## hexagonal diamond Si, under uniaxial strain of +0.5% in the [11-20] direction
r2SCAN results
avg. transverse strain ε_T: -0.089 %